Calculated properties

With DFT-r2SCAN, we obtain for Mg14NbSn (Amm2) a field gradient Vzz (Nb) of 2.92 ×10²¹ V/m², a field gradient's asymmetry (Nb) of 0.13, a quadrupole coupling size (Nb) of 22.6 MHz, a highest NQR line (Nb) of 3.76 MHz, a field gradient Vzz (Sn) of -13.8 ×10²¹ V/m² and a field gradient's asymmetry (Sn) of 0.42.
With DFT-r2SCAN, we obtain for RbBiO3 (rubidium bismuth oxide) (No. 148) a calculated band gap of 1.69 eV.
With DFT-r2SCAN, we obtain for CaCoP (calcium cobalt phosphide) (No. 12) a volume of 18.3 Å³ per atom.
Calculations on Ni2SeTe (No. 38) with DFT-r2SCAN yield a plasma frequency of 4.00 eV, a rms Fermi velocity of 4.65 ×10⁵ m/s, a resistivity times mean free path of 15.0 ×10⁻¹⁶ Ω m², a lowest plasma frequency of 2.63 eV, a highest plasma frequency of 5.15 eV and a resistivity times mean free path along best axis of 9.77 ×10⁻¹⁶ Ω m².
Calculations on LaPtSi (P-6m2) with DFT-r2SCAN yield a states at Fermi level with spin-orbit coupling of 0.68 per eV per atom and a cohesive energy with spin-orbit coupling of 5.76 eV/atom.
Calculations on barium cobalt orthosilicate (BaCoSiO4) (No. 173) with r²SCAN+U shifted to the HSE06 gap yield an onset of direct absorption at 1 per μm of 4.69 eV, a calculated onset above band gap of 0.23 eV, an onset of direct absorption at 10 per μm of 6.21 eV, a direct absorption at 589 nm of 0.00 per μm and an efficiency of an ideal solar cell 0.5 μm thick by direct absorption of 0.0 %.
Calculations on Bi2CdO4 (bismuth cadmium oxide) (No. 141) with DFT-r2SCAN yield an electrons per atom (filled shells, O 2p) of 5.1 and a band centre from the valence band top (filled shells, O 2p) of -1.89 eV.
With DFT-r2SCAN, we obtain for Al2CoFeHf2Rh2 (No. 115) a calculated band gap with spin-orbit coupling of 0.00 eV.